Calculated properties

r2SCAN with HSE06 band edges run on sodium magnesium sulfide (Na6MgS4) (P63mc, No. 186), Li dopant on a Mg site (LiMg) finished: zero-phonon line energy E_ZPL for capture of an electron by the defect with charge 0 = 2.33 eV, dFC (electron capture, initial charge state 0) = 0.86 eV, mean energy of the phonons coupled to electron capture by a center of charge 0 = 29 meV, lower limit of the Huang-Rhys parameter for electron capture at q = 0 = 29.9, configuration-coordinate crossing-point barrier for electron capture by the 0 charge state = 0.63 eV, photoluminescence peak energy for radiative recombination of a conduction-band electron with the defect in charge state 0 = 1.47 eV
r2SCAN with HSE06 band edges run on Bi2TeO6 (P21/c, No. 14), Sb dopant on a Te site (SbTe) finished: zero-phonon line energy E_ZPL for capture of an electron by the defect with charge 0 = 3.72 eV, dFC (electron capture, initial charge state 0) = 1.23 eV, mean energy of the phonons coupled to electron capture by a center of charge 0 = 46 meV, lower limit of the Huang-Rhys parameter for electron capture at q = 0 = 26.9, configuration-coordinate crossing-point barrier for electron capture by the 0 charge state = 1.25 eV, photoluminescence peak energy for radiative recombination of a conduction-band electron with the defect in charge state 0 = 2.49 eV
r2SCAN with HSE06 band edges run on Ba(N3)2 (P21/m), Si on N's site, site 2e at 0.35 0.25 0.89 (remark: further charges may be stable) finished: zero-phonon line energy E_ZPL for capture of an electron by the defect with charge 0 = 2.69 eV, dFC (electron capture, initial charge state 0) = 1.06 eV, mean energy of the phonons coupled to electron capture by a center of charge 0 = 54 meV, configuration-coordinate crossing-point barrier for electron capture by the 0 charge state = 0.63 eV, photoluminescence peak energy for radiative recombination of a conduction-band electron with the defect in charge state 0 = 1.63 eV, FWHM at 300 K of the luminescence from electron capture by a centre of charge 0 = 0.64 eV
r2SCAN with HSE06 band edges run on Y5ScN6 (C2/m), C on N's site, site 8j at 0.24 0.34 0.75 finished: zero-phonon transition energy for hole capture by the q = -1 defect = 0.77 eV, reorganisation energy λ for hole capture by a centre of charge -1 = 0.39 eV, average vibrational quantum for hole capture by a center of charge -1 = 50 meV, lower bound on the Huang–Rhys factor S for hole capture in charge state -1 = 7.8, classical activation energy for non-radiative capture of a hole by the defect with charge -1 = 0.10 eV, emission peak energy for radiative hole capture in charge state -1 = 0.39 eV